Q: What does PW91 give for CO2 (space group P6422)?
A: The heat of formation is -0.6 eV per atom.

Q: What does DFT-PBE give for VNbS$_4$ (space group No. 51)?
A: The mean atomic volume is 28 A^3/atom.

Q: What does LAK give for ordered PbS$_{0.2}$Se$_{0.4}$Te$_{0.4}$ (space group No. 160) (-1.2% (0001) biaxial strain)?
A: The electron band mass is 0.17 m_0.

Q: What does DFT-PBE give for ordered In$_{0.2}$Ga$_{0.4}$Al$_{0.4}$Sb (space group No. 160) (+2% (0001) biaxial strain)?
A: The unit-cell parameter a is 4.547 Å, the unit cell dimension c is 54.13 Å, the mass density is 4.713 g cm⁻³, the mean distance to the closest neighbouring atom is 2.718 Å, the shortest Al nearest-neighbour distance is 2.690 Å and the maximum first-shell bond length around aluminum is 2.755 Å.

Q: What does rigid-ion Morse (force field) give for ordered Mg$_{0.5}$Zn$_{0.5}$SiO$_3$ (space group No. 146)?
A: The elastic constant C$_{44}$ is 63.72 GPa, the Voigt-Reuss-Hill Poisson ratio ν$_{VRH}$ is 0.322, the polycrystalline longitudinal sound velocity is 8.249 km s⁻¹, the transverse elastic wave velocity in the polycrystal is 4.229 km s⁻¹ and the Debye temperature Θ$_D$ from the average sound velocity is 673.9 K.

Task: estimate the DFT-PBEsol result for NaInB2C2 (space group P-3m1).
Answer: unit-cell parameter a 2.821 Å, unit cell dimension c 9.433 Å, mass density 4.687 g cm⁻³, mean distance to the closest neighbouring atom 1.996 Å, shortest C nearest-neighbour distance 1.629 Å and maximum first-shell bond length around carbon 1.629 Å

Q: What does DFT-PBE give for HfV$_2$H$_4$ (space group No. 88) (+1% (100) biaxial strain)?
A: The electronic density of states near the Fermi level (within about 0.4 eV) is 0.494 states/eV per atom, the strain-induced change in total energy is 1.143 meV per atom and the mean biaxial stress (tension positive) is 2.369 GPa.

Q: What does DFT-PBEsol give for ordered Ta$_{0.75}$Nb$_{0.25}$Co$_2$ (space group No. 156)?
A: The mean atomic volume is 12 A^3/atom.